Calculated properties

Task: estimate the r2SCAN+D4 result for Ta4C3Se2 (space group P-3m1).
Answer: average volume per atom 14.5 Å³/atom